Calculated properties

Calculations on B on Si's site next to F on O's site in α-quartz SiO2 in P3221 (charge 0, atom: B with 3 O at 1.36 to 1.37 Å, part of the defect) with r2SCAN ΔSCF (remark: such values missed their lab check, which had only other elements) yield a B 1s core-level binding energy shift relative to substitutional B on the Si site in charge state -1 of 1.52 eV, an initial-state B 1s binding-energy shift with respect to the B_Si defect with charge -1 of 1.45 eV and a final-state contribution to the B 1s core-level shift relative to B on the Si site in charge state -1 of 0.07 eV.
With DFT-r2SCAN, we obtain for F on O's site in amorphous In-Ga-Zn oxide (In:Ga:Zn = 2:1:3) (at an O site originally bonded to Zn at 1.94 Å, Zn at 1.97 Å, In at 2.12 Å, In at 2.27 Å) (remark: a learned potential made the glass; not checked against measurements; one site in one model) a reaction energy ΔE for V_O (charge 0) + ½F2 → filled site (charge +1) with EF at the conduction band minimum (negative if favourable) of -4.63 eV and a reaction energy ΔE for V_O (charge +2) + ½F2 → filled site (charge +1) with EF at the conduction band minimum (negative if favourable) of -3.86 eV.
With harmonic transition-state theory on rev-vdW-DF2, we obtain for dissociation of adsorbed C2H4 into 2 adsorbed CH2 on the Al-terminated RuAl(100) surface (remark: this method missed its lab check on barriers) a log10 of the rate constant of the forward reaction in s⁻¹ at 200 °C of -8.7, a log10 of the rate constant of the forward reaction in s⁻¹ at 300 °C of -4.8, a log10 of the rate constant of the forward reaction in s⁻¹ at 400 °C of -2.0, a log10 of the reverse reaction rate per site in s⁻¹ at unit coverages and 300 °C of 1.0 and a base-10 logarithm of the reactive sticking coefficient at 300 °C of -13.3.
With ωB97M-V//ωB97X-D3(BJ), we obtain for the gas-phase dissociation NEt⁺ (rearranged) → C2H5⁺ + N (parent molecule: ethylnitrene) (remark: not checked against measurements) a D(0 K) of 4.31 eV.
Calculations on a N interstitial defect in diamond cubic Si (charge 0, spin 1/2, about Cs symmetry, nucleus: Si with 4 Si at 2.33 to 2.36 Å, 3.72 Å from the atom with the most spin, mean of 2 alike) with r2SCAN on HSE06 geometries yield a net unpaired spin inside the atomic Voronoi polyhedron of 0.030 electrons.
Calculations on an O atom (bonded to 2 Ga and 2 Zn; 2.98 Å from the defect) at an O vacancy holding one H (charge -1; as H on metal; the missing O was bonded to 3 Ga; nearest metals Ga at 1.8 Å, Ga at 2.4 Å, Ga at 2.5 Å, Ga at 2.6 Å and Zn at 3.0 Å) in amorphous Ga-Zn oxide (Ga:Zn = 2:1) with DFT-r2SCAN (remark: such values missed their lab check; a learned potential made the glass; metals trap two of the electrons, and in HSE06 such forms are almost never as stable as charge +1) yield an oxygen-17 quadrupolar coupling C_Q of -3.37 MHz and a quadrupole asymmetry parameter η of 0.47.
With optB88-vdW//rev-vdW-DF2, we obtain for adsorbed CH3C(CH)(CH3)NH2 on Cu(111) (remark: the same calculation in rev-vdW-DF2 missed its lab check) a ΔEf (vs. CH4(g), NH3(g), H2(g)) of 3.53 eV.
Calculations on the (10-10) face of wurtzite-phase ZnO, initially adsorbate-free, following hydrogen uptake of 8.9 atoms/nm² (cell area 1.34 nm²) with r2SCAN+rVV10 yield an initial-state mean Bader charge of the surface zinc atoms that go on to bond 1 added H of 1.24 e, a mean Bader charge of surface Zn bonded to 1 added H, after modification of 1.05 e, a ⟨d(Zn–O)⟩ of the intact back bonds before modification for surface Zn bonded to 1 of the added H atoms of 1.888 Å and a mean bond distance from surface Zn carrying 1 added H to its back-bonded O neighbours, intact bonds, after modification of 2.046 Å.